Calculated properties

r2SCAN ΔSCF on r2SCAN+rVV10 geometries predicts that a surface Ti atom (bonded to 8 Si, and to P of the adsorbate; level with the adsorbate-free surface's top heavy atom) beside reacted PCl3 (split into P (on Si and Ti) and 3 × Cl (on Ti)) on clean C54-TiSi<sub>2</sub>(001) (coverage 0.64 per nm²) (remark: its lab check passed, but had no case like this; the thin slab distorts; the surface is metastable, as it has a lower form; its calibration, in a metal, may not carry over; other products may be lower) has a BE(Ti 2p3/2) relative to the Fermi edge with single-line experimental calibration of 453.84 eV.
r2SCAN ΔSCF on r2SCAN+rVV10 geometries gives a surface Ti atom (bonded to 5 N, and to C of the adsorbate; 0.1 Å below the adsorbate-free surface's top heavy atom) beside intact adsorbed MgCp2 on bare TiN(100) (coverage 0.86 per nm²) (remark: its lab check passed, but had no case like this; partly dissociated, with a bond stretched by over 18%; its calibration, in a metal, may not carry over) a BE(Ti 2p3/2) relative to the Fermi edge with single-line experimental calibration of 454.85 eV.
r2SCAN ΔSCF on r2SCAN+rVV10 geometries predicts that a surface Ti atom (bonded to 5 O, and to O of the adsorbate; 1.5 Å below the adsorbate-free surface's top heavy atom) beside the adsorbed product of the step O-TiBr3* + H2O → O-TiBr2(OH)* + HBr (earlier: TiBr4 binds at O-H and loses Br as HBr) on hydroxylated (001) face of anatase-phase TiO<sub>2</sub> bearing 4.7 terminal OH groups per square nanometer (coverage 0.78 per nm²) (remark: its lab check passed, but had no case like this; the real surface's full reconstruction is left out; its calibration, in a metal, may not carry over; the product may have lower forms; less sure, as electrons probably drifted into a level that the hole pulls down; less sure for a transition metal in a compound) has a Ti 2p3/2 binding energy (referenced to the vacuum level of the adsorbate-free surface, calibrated to one measured line) of 463.57 eV.
r2SCAN ΔSCF on r2SCAN+rVV10 geometries predicts that a Ti atom (in Cl3Ti; bonded to 3 Cl, and to As of the surface) of the adsorbed product of the step TiCl4 → TiCl3* + Cl* on InAs(110) (clean surface) (coverage 0.64 per nm²) (remark: its lab check passed, but had no case like this; its calibration, in a metal, may not carry over; the product may have lower forms; less sure, as electrons probably drifted into a level that the hole pulls down; less sure for a transition metal in a compound) has a Ti 2p3/2 binding energy (referenced to the vacuum level of the adsorbate-free surface, calibrated to one measured line) of 461.10 eV.
r2SCAN ΔSCF gives a Ti atom (bonded to 5 N at 1.98 to 2.47 Å, 1 O at 2.02 Å and 1 F at 2.05 Å; bonded to the added F; 0.3 Å outside the electrode's outer plane) at interstitial F (2.1 Å into the monoclinic ZrO2(010) from the electrode's outer plane) in a stack of TiN(001)/m-ZrO<sub>2</sub>(010)/TiN(001) (+5.5 O/nm²) (remark: atoms' shifts narrowly missed their lab check; one small model of the interface; includes a wider rearrangement of the stack) a Ti 2p3/2 XPS peak position in binding energy (E<sub>F</sub> = 0, calibrated to one measured peak) of 456.24 eV and a Ti 2p XPS chemical shift from the mean line of the electrode interior in the defect-free stack of 1.19 eV.
r2SCAN ΔSCF predicts that a Ti atom (bonded to 5 N at 2.00 to 2.16 Å and 1 F at 2.17 Å; bonded to the added F; in the electrode's outer plane) at F on O's site (2.0 Å into the amorphous HfO2 from the electrode's outer plane) in a stack of amorphous HfO2 between TiN(001) electrodes (remark: atoms' shifts narrowly missed their lab check; one small model of the interface; the stack has a lower, rebuilt form) has a Ti 2p3/2 XPS peak position in binding energy (E<sub>F</sub> = 0, calibrated to one measured peak) of 455.11 eV and a Ti 2p XPS chemical shift from the mean line of the electrode interior in the defect-free stack of -0.07 eV.
r2SCAN ΔSCF on r2SCAN+rVV10 geometries gives a surface Ti atom (bonded to H and 9 Ti; 0.1 Å below the adsorbate-free surface's top heavy atom) beside reacted iPrOH (split into C3H7O (on Ti) and H (on Ti)) on bare (0001)-oriented titanium surface (coverage 0.84 per nm²) (remark: its lab check passed, but had no case like this; other products may be lower) a BE(Ti 2p3/2) relative to the Fermi edge with single-line experimental calibration of 453.60 eV, a Ti 2p3/2 BE shift from the substrate signal of -0.13 eV, an initial-state component of the Ti 2p3/2 binding energy shift with respect to the substrate line of -0.04 eV and a Ti 2p3/2 XPS shift due to final-state effects, measured from the substrate's own peak of -0.09 eV.
r2SCAN ΔSCF gives a Ti atom (bonded to 5 N at 2.05 to 2.16 Å; 2.2 Å from the defect's centre; 4.3 Å into the electrode from the electrode's other outer plane) at an N vacancy (4.3 Å into the electrode from the electrode's outer plane) in a stack of amorphous Al2O3 between TiN(001) electrodes with 5.2 more O per nm² (remark: atoms' shifts narrowly missed their lab check; one small model of the interface; the stack has a lower, rebuilt form) a Ti 2p3/2 XPS peak position in binding energy (E<sub>F</sub> = 0, calibrated to one measured peak) of 454.76 eV and a Ti 2p XPS chemical shift from the mean line of the electrode interior in the defect-free stack of -0.28 eV.